First-principles data

When RbN3 (I4/mcm) is measured, the formation enthalpy is -0.29 kJ/mol, or -0.000751 eV/atom. r2SCAN predicts that rhombohedral RbN$_{3}$ (space group R$\bar{3}$m) has an E$_{f}$ of -0.2 eV/atom.
r2SCAN predicts that S phase (Al$_{2}$CuMg) has a calculated E$_{g}$ of 0.0 eV.
r2SCAN gives triclinic ZrAg$_{2}$KF$_{8}$ (space group P$\bar{1}$) (remark: the magnetic order is undecided) a magnetization M of 0.1 μB/atom.
r2SCAN gives orthorhombic CrLi$_{2}$N$_{2}$ (space group Pna2$_{1}$) a mean atomic volume of 10 Å³ per atom.
r2SCANh gives hexagonal InBaI$_{2}$Cl (space group P$\bar{6}$m2) a magnetization M of 0.0 μB/atom.
r2SCAN predicts that monoclinic K$_{2}$VO$_{6}$As (space group P2$_{1}$) has a mean atomic volume of 18 Å³ per atom.
r2SCAN+rVV10 predicts that tetragonal InSr$_{2}$O$_{3}$Br (space group P4/nmm) has a mean atomic volume of 18 Å³ per atom.
PBE gives hexagonal Li$_{12}$Si$_{2}$B$_{3}$ (space group P6/mmm) an E$_{f}$ of -0.1 eV/atom.
r2SCAN predicts that KBeH3 (space group R3m) has an E$_{f}$ of -0.2 eV/atom.
r2SCAN gives Co2RhPt2 (space group P41212) an E$_{f}$ of -0.1 eV/atom.
G0W0 from r2SCAN, before the exciton predicts that cubic TaLi$_{3}$S$_{4}$ (space group P$\bar{4}$3m) has a calculated fundamental gap from G0W0 without electron–hole interaction of 5.48 eV.
HSE06 gives tetragonal PtNa$_{2}$H$_{4}$ (space group I4/mmm) a calculated E$_{g}$ of 3.2 eV.